First-principles data

PBE0-D3(BJ) on r2SCAN+rVV10 geometries predicts that the reaction Al-O + NH3 → Al-NH2 + H-O of one molecule with one Al-O bond in LaAlO3 in the amorphous state (at a representative 1.81 Å Al–O bond, attacked Al coordinated by 4 O, leaving O by 2 Al and 2 La at 94°, 97° and 158° to the bond) (remark: the same calculation in r2SCAN+rVV10 missed its lab check on reaction energies; a learned potential made the glass; other bonds change too; the search is unsure in glasses with a metal; the attacked bond doesn't fully break; the search may have missed a lower form) has a reaction energy (from the free gas and the empty glass, negative if favourable) of 1.78 eV. r2SCAN+rVV10 gives a C atom (in C2H5OZn; bonded to 3 H and C) of the adsorbed product of the step O-ZnEt* + H2O2 → O-Zn(OEt)* + H2O (earlier: ZnEt2 binds at O-H and loses Et as C2H6) on hydroxylated (0001) surface of wurtzite ZnO with 5.6 bridging OH groups per nm² (surface coverage 0.92 nm⁻²) (remark: the slab has an unscreened polarization field; the product may have lower forms) a bond length C-H of 1.09 Å, a bond length C-C of 1.51 Å and a height above the adsorbate-free surface's top heavy atom of 2.9 Å.